Calculated properties

pre-reactive complex for the protonolysis reaction NbCl$_{5}$ + N$_{2}$H$_{4}$ → Nb(NH$_{2}$NH)Cl$_{4}$ + HCl in the gas phase, singlet state / r2SCAN-D4//ωB97X-D3(BJ) (remark: not checked against measurements) / enthalpy relative to the separated reactants at 298 K: -116.4 kJ mol⁻¹
two-atom system of uncharged Co and Ir in free space, lowest potential curve found, separated-atom asymptote set to zero / scalar-relativistic r2SCAN (remark: not checked against measurements; r2SCAN's free Co atom has a configuration that isn't the lowest in CCSD(T); lacks spin-orbit coupling, which matters here) / interaction energy ΔE$_{int}$ at 1.6 Å: 3.154 eV / interaction energy ΔE$_{int}$ at 1.8 Å: -1.572 eV / interaction energy ΔE$_{int}$ at 2 Å: -2.874 eV
unsupported 3-cation-layer (001) slab cleaved from ferroelectric o-ZrO$_{2}$ (Pca21), polar axis [001], positive face: F⁻ added, negative face: O → F, 1 each per 27 Å² / PBEsol on r2SCAN+rVV10 geometries (remark: not checked against measurements; rough, as the bare film leaves this phase) / energy change ΔE on adding charges to the faces of the bare film by uptake of HF and loss of H$_{2}$O (per pair, negative when favoured): -1.363 eV
a-In–Ga–Zn–O with cation ratio In:Ga:Zn = 3:1:2, H atom (neighbours In at 1.86 Å (which has 4 O), In at 2.01 Å (5 O); nearest O at 2.75 and 2.77 Å) at an O vacancy holding two H (charge +1; as two H on metals; the missing O was bonded to 2 In, 1 Ga and 1 Zn; nearest metals In at 2.1 Å, In at 2.1 Å, Ga at 2.3 Å, Zn at 2.8 Å and Ga at 3.3 Å) / HSE06 on r2SCAN geometries (remark: a learned potential made the glass; this form is never the stable one in HSE06) / N$_{s}$↑ − N$_{s}$↓ in the atom's PAW sphere: 0.001 electrons
bare Ru(0001) slab, one impact of a neutral 25 eV H atom, arriving at 90° to the surface plane, directed at a point 0.1 Å from the highest ruthenium atom, line of approach 0.10 Å from top Ru and 1.48 Å from Ru 2.0 Å down from the top, target at 0 K / r2SCAN molecular dynamics (remark: not checked against measurements; the pseudopotentials make the closest collision's repulsion too high; the error in the total energy is over a tenth of the energy lost; one trajectory, not a mean; leaves out the loss to the electrons, which may be larger) / exit energy of the reflected H: 24.13 eV / final-to-initial energy ratio of scattered H: 96.5 %
gas-phase dissociative ionization e⁻ + V(NEtMe)4 → V(NEtMe)3⁺ (rearranged) + NEtMe + 2 e⁻ / ωB97M-V//ωB97X-D3(BJ) (remark: not checked against measurements) / thermochemical threshold at 0 K: 8.60 eV
amorphous Ta2O5 with 4.7 OH per nm², reaction O-H* + Ru(EtCp)(NC4H4) → O-Ru(EtCp)* + pyrrole (Ru(EtCp)(NC4H4) = (ethylcyclopentadienyl)(pyrrolyl)ruthenium), 1.27 nm² cell, gas at 10 Pa / transition-state theory on rev-vdW-DF2//r2SCAN+rVV10 (remark: this method missed its lab check on sticking probabilities; a lower path may exist; one patch of a glass that a learned potential made; the slab has a lower form) / base-10 logarithm of the per-site net rate in s⁻¹ at 150 °C, assuming no competing reactions: -3.1 / base-10 logarithm of the per-site net rate in s⁻¹ at 250 °C, assuming no competing reactions: 0.8 / base-10 logarithm of the per-site net rate in s⁻¹ at 350 °C, assuming no competing reactions: 2.0 / base-10 logarithm of the per-site net rate in s⁻¹ at 450 °C, assuming no competing reactions: 1.8
non-crystalline InGaZnO$_{4}$, Zn atom (neighbours O at 1.92, 1.98 and 2.14 Å; H at 1.64 Å; nearest metal Zn at 2.72 Å; 1.64 Å from the defect) at an O vacancy holding one H (charge -1; as H on metal; the missing O was bonded to 2 In, 1 Ga and 1 Zn; nearest metals In at 1.6 Å, In at 2.0 Å, Zn at 2.2 Å, Ga at 3.3 Å and Ga at 3.4 Å) / r2SCAN ΔSCF (remark: not checked against measurements; a learned potential made the glass; metals trap two of the electrons, and in HSE06 such forms are almost never as stable as charge +1; without the cell's charged background, about 0.2 eV higher per unit of positive charge) / Zn 2p core-level binding energy shift relative to the Zn average in the defect-free film: 0.11 eV
reaction 3 Ir(EtCp)(cod)(g) + 5 SiH4(g) → Ir3Si5(s) + 3 cyclo[C(CHCH3)CHCHCHCH](g) + 3 CHCCCH(g) + 6 C2H2(g) + 41/2 H2(g), cod: 1,5-cyclooctadiene / rev-vdW-DF2 (remark: this method missed its lab check, putting depositions too far uphill) / reaction energy (electronic): 26.43 eV / reaction free energy at 200 °C with each gas at 1 bar: 5.66 eV / reaction free energy at 300 °C with each gas at 1 bar: 2.07 eV / reaction free energy at 400 °C with each gas at 1 bar: -1.59 eV
Ca$_{3}$Rh$_{8}$B$_{6}$ (No. 69), structure optimized with r2SCAN, axes chosen so that c > b > a / PBEsol + Boltzmann transport with a constant mean free path (remark: the same calculation in r2SCAN missed its lab check) / Hall carrier density at 295 K from the absolute value of the average Hall coefficient: 1.82 ×10²² cm⁻³ / ratio of Hall mobility to mean free path (in nm) at 295 K: 1.65 cm2/V·s
AlCl2F adsorbed on the Al/Ni-terminated NiAl(110) surface / r2SCAN+rVV10//rev-vdW-DF2 (remark: the same calculation in rev-vdW-DF2 missed its lab check on binding energies) / harmonic free energy of adsorption at 10 Pa and 200 °C: -0.69 eV / harmonic free energy of adsorption at 10 Pa and 300 °C: -0.43 eV / harmonic free energy of adsorption at 10 Pa and 400 °C: -0.17 eV
beta-gallium sesquioxide, As$_{O}$ center, O site type: 3 × Ga at mean 1.91 Å, spin polarization 0 μB at q = +1 and 1 μB at q = 0, metastable minimum used for q = +1 / DD-r2SCAN + one-dimensional multiphonon theory with HSE06 coupling (remark: a lower electronic state was found; one charge is never the lowest (negative U); one vibration describes it poorly; from an extrapolated curve; other routes probably dominate; such values missed their lab check badly, and real capture can be far faster) / direct multiphonon electron capture cross-section at 300 K, charge state +1: 6.8e-17 cm²
interstitial hydrogen in amorphous indium gallium oxide (In:Ga = 1:2), +1 charge state, Ga–OH–In hydroxyl, d(Ga–O) = 1.85 Å, d(In–O) = 2.15 Å, d(H···O) = 2.04 Å to the next O / r²SCAN (remark: a learned potential made the glass; this method's wavenumbers just missed their lab check) / ω(O-H), harmonic stretch: 3552 cm⁻¹ / length of the O–H bond: 0.974 Å / Bader charge on H: 0.61 e
cubic rocksalt (B1) Zn$_{0.67}$Mg$_{0.33}$O doped with titanium on 2.08% of the cation sites, charge-balanced by vacancies on 2.08% of the cation sites, 0 GPa, Zn$_{30}$Mg$_{16}$TiO$_{48}$ quasirandom supercell, single configuration / HSE06 on r2SCAN+rVV10 geometries (remark: not checked against measurements) / E$_{VBM}$ − E$_{VBM}$(wurtzite), aligned at the anions: 0.04 eV / conduction band edge position relative to the wurtzite conduction band edge, aligned at the anions: 0.59 eV
gas-phase reaction ReO3I → ReO3 + I / r2SCAN-D4//PBE0-D3(BJ) / reaction enthalpy for bond cleavage at 298 K: 292.7 kJ mol⁻¹
two-atom system of uncharged He and Rh in free space, lowest potential curve found, separated-atom asymptote set to zero / scalar-relativistic PBE0 (remark: not checked against measurements) / interaction energy ΔE$_{int}$ at 1.3 Å: 2.932 eV / interaction energy ΔE$_{int}$ at 1.4 Å: 1.716 eV / interaction energy ΔE$_{int}$ at 1.5 Å: 1.037 eV / interaction energy ΔE$_{int}$ at 1.6 Å: 0.675 eV / interaction energy ΔE$_{int}$ at 1.8 Å: 0.423 eV / interaction energy ΔE$_{int}$ at 2 Å: 0.348 eV
reaction Rh(acac)(CO)2* → Rh(acac)(CO)* + CO* on Al/Rh-terminated RhAl(110), acac: acetylacetonate / harmonic transition-state theory on RPBE//rev-vdW-DF2 / decadic logarithm of the forward rate coefficient in s⁻¹ at 200 °C: 12.6 / decadic logarithm of the forward rate coefficient in s⁻¹ at 300 °C: 12.9 / decadic logarithm of the forward rate coefficient in s⁻¹ at 400 °C: 13.1 / log10(k$_{rev}$/s⁻¹) at 300 °C, per site at unit coverages: 2.3 / log10 of the reaction probability per gas-surface collision at 300 °C: -4.1
Si(100)-(2×1):H with one H per dimer atom, reaction AcOH → OAc* + H* (by O-H scission, opening one of the surface's Si-Si bonds; AcOH = acetic acid), 1.18 nm² supercell, gas pressure 10 Pa / transition-state theory on r2SCAN+rVV10 (remark: this method missed its lab check on sticking probabilities; with estimated vibrations) / log10 of the forward prefactor in s⁻¹ at 250 °C, with the adsorbed state as the initial state: 11.8 / log10 of the rate constant from the adsorbed state in s⁻¹ at 250 °C: -2.0
corundum (aluminum(III) oxide), (C$_{O}$ + H$_{i}$) complex, charge 0, spin 1/2, about C1 symmetry, nucleus: O with 4 Al at 1.86 to 1.99 Å, 2.72 Å from the atom with the most spin / DD-PBE0 on HSE06 geometries / ¹⁷O isotropic hyperfine coupling constant: -13.8 MHz / A$_{dip}$(¹⁷O) (A∥ = A$_{iso}$ + 2A_dip): -5.71 MHz / electric quadrupole interaction constant eQV_zz/h of O-17: 2.53 MHz / N↑ − N↓ in the atom's Voronoi cell: 0.033 electrons
ferroelectric lithium metaniobate, Ru$_{Li}$ center / DD-RSH-CAM (remark: less sure for a partly filled d or f shell; an unsure finite-size correction; the carriers may be the host's own; a charge may not be stable) / (+7/+6) defect level above the top of the valence band: 0.64 eV / (+7/+6) defect level below the bottom of the conduction band: 5.66 eV
clean RuAl(110) slab, Cl atom (bonded to Al and 2 Ru of the surface; one of 2 alike) of reacted Cl2 (split into 2 × Cl (on Al and Ru)), adsorbed at an areal density of 1.00/nm² / r2SCAN on r2SCAN+rVV10 geometries (remark: other products may be lower) / atoms-in-molecules (AIM) charge on Cl in the ground state: -0.64 e / Bader atomic charge q(Cl) in the core-hole final state, hole charge counted: -0.12 e / core-hole-induced increase in the adsorbate's Bader electron count (overestimates CT): 0.50
β-moly disilicide, Co$_{i}$ center, chemical potentials referenced to the elemental phases / r2SCAN with HSE06 band edges (remark: an unsure finite-size correction; a lower state may be missing; not checked against measurements) / energy of defect formation with the Fermi level at the gap centre: 2.03 eV / stable charge state q at midgap E$_{F}$: -1 e
aqueous oxidation of the Si-Si bond of Si(SiH3)F2-SiH3 (a cluster model of silicon) by H2O2 with H3O⁺, stepwise oxidation by 1 molar preassociated etchant with 3 added explicit waters / r2SCAN-D4/SMD//B3LYP-D4 (remark: this method missed its lab check) / effective activation Gibbs energy at 25 °C (maximum rise above the lowest preceding minimum, reactants included): 44.0 kJ mol⁻¹ / log₁₀(k$_{TST}$/s⁻¹) per bond (25 °C, [preassociated etchant] = 1 M): 5.1
two-atom system of uncharged Mg and La in free space, lowest-lying state found, taken as positive with the positive pole at La / scalar-relativistic r2SCAN / electric dipole moment μ(r = 0.6 Å): 3.04 D / electric dipole moment μ(r = 0.7 Å): 1.80 D / electric dipole moment μ(r = 0.8 Å): 3.45 D / electric dipole moment μ(r = 0.9 Å): 4.40 D / electric dipole moment μ(r = 1 Å): 4.77 D / electric dipole moment μ(r = 1.1 Å): 4.61 D
interstitial carbon impurity at the Σ3 (111)[1$\bar{1}$0] symmetric tilt grain boundary in body-centered cubic molybdenum, 0.17 nm² of GB area per C atom, stretched perpendicular to the GB plane at 0 K, in-plane lattice parameters fixed, bicrystal of 30 sites, 4.5 Å minimum width, GBs 14 Å apart, strain measured from the undoped bicrystal length, tension taken as positive / GGA-PBEsol (remark: a rearranged structure's, as it has already given way in part) / normal traction at 21% strain: 36.8 GPa / normal traction at 24% strain: 39.4 GPa / normal traction at 27% strain: 41.1 GPa
unfunctionalized (0001) face of hexagonal La$_{2}$O$_{3}$, surface O atom (bonded to 3 La, and to Si of the adsorbate; 0.5 Å above the adsorbate-free surface's top heavy atom) beside the adsorbed product of the step SiMe3(NMe2) → SiMe3* + NMe2*, adsorbed at an areal density of 0.83/nm² / r2SCAN on r2SCAN+rVV10 geometries (remark: the product may have lower forms; a little less sure, as it converged slowly) / Bader atomic charge q(O) in the core-hole final state, hole charge counted: -0.92 e
uncovered TiN(100) compared with amorphous SiO$_{2}$ having an OH density of 4.1 nm⁻², initial uptake of WCl5 after the inhibitor (dimethylamino)trimethylsilane (100 Pa; a full layer wherever it stays), precursor pressure of 10 Pa / transition-state theory on optB88-vdW//r2SCAN+rVV10 (no better than guessing on published processes) (remark: r2SCAN+rVV10 missed its lab check on sticking probabilities; first steps on ideal surfaces, not a film's selectivity; one patch of a glass that a learned potential made; the slab has a lower form; this approach missed its lab check on selectivity) / decimal log of the ratio of uptake rates on TiN(100) and on SiO$_{2}$ at 250 °C: 16.3
gaseous Al(OiPr), name: isopropoxoaluminium / ωB97M-V//ωB97X-D3(BJ) (remark: not checked against measurements) / vertical ionization energy: 8.82 eV / AIE: 8.67 eV
gas-phase DEA reaction WClBr3 + e⁻ → WBr3 + Cl⁻ / r2SCAN-D4//ωB97X-D3(BJ) (remark: not checked against measurements) / thermochemical threshold at 0 K: 0.51 eV
gaseous SiF2Cl, name: chlorodifluorosilyl radical / r2SCAN-D4//ωB97X-D3(BJ) / AIE: 8.69 eV
a-In–Ga–Zn–O with cation ratio In:Ga:Zn = 1:1:4, O atom (bonded to 1 In and 3 Zn; 3.78 Å from the defect) at interstitial H (charge -1; as a hydroxyl; nearest metals Zn at 2.3 Å, In at 2.6 Å, Ga at 2.7 Å, In at 2.8 Å and Ga at 2.8 Å) / r²SCAN (remark: such values missed their lab check; a learned potential made the glass; it may ionize in a larger cell; metals trap two of the electrons, and in HSE06 such forms are almost never as stable as charge +1) / electric quadrupole coupling constant C_Q of the O-17 nucleus: 3.08 MHz / η$_{Q}$: 0.34
reaction Ta((CH3)3CN)N* → TaN* + (CH3)3CN* on N-terminated ε-TaN(10-11) / r2SCAN+rVV10//rev-vdW-DF2 (remark: this method puts whole depositions too far uphill) / ΔE$_{rxn}$ (species adsorbed separately): -0.18 eV